Computed values

1. vacancy-ordered double perovskite Rb2TeCl6: r2SCAN+rVV10 shear modulus 10 GPa, elastic modulus 24 GPa
2. (10-11)-oriented ScTaN2 surface in P63/mmc: r2SCAN meta-GGA γ_surf 2.72 J m⁻²
3. brownmillerite Sr2In2O5 in Ima2: r2SCAN meta-GGA calculated density 5.73 g/cm^3, energy relative to competing phases 46 meV per atom, cohesive energy (E_coh) 4.85 eV/atom
4. Be2SeS in R3m: r2SCAN meta-GGA bulk modulus 88 GPa
5. Mg2AlSbN4 in Pmn21: derived from r2SCAN and from the RPA on the volume (on r2SCAN's orbitals) relative shrinkage in the random-phase approximation (RPA) -0.4 %
6. YCoGa3Ge in I4mm: r2SCAN meta-GGA magnetization M 0.00 μB per atom
7. PbMgGa2N4 in I-42m: r2SCANh magnetization M 0.00 μB per atom
8. La3Zn2Ge2 in Immm, treated as non-magnetic: r2SCAN meta-GGA calculated density 6.45 g/cm^3, cohesive energy (E_coh) 3.97 eV/atom, DOS at EF 0.502 per eV per atom
9. Ca4N2BrF in R-3m: r2SCAN meta-GGA magnetization M 0.00 μB per atom
10. La3NiAlS7 in P63: r2SCAN meta-GGA volume 22.7 Å³ per atom
11. SnGe2O6 in P42/mnm: r2SCAN meta-GGA magnetization M 0.00 μB per atom
12. Pd5PbAs in P4/mmm: DFT (PBEsol) magnetization M 0.00 μB per atom
13. Mn5Ga in Cmmm: r2SCAN meta-GGA volume 14.6 Å³ per atom
14. Ni2BiS in Pmma: r2SCAN meta-GGA volume 18.3 Å³ per atom
15. Th3AsN3 in R3m: r2SCAN meta-GGA volume 19.6 Å³ per atom
16. ScIn(BO3)2 in R-3: r2SCAN meta-GGA formation enthalpy -2.78 eV/atom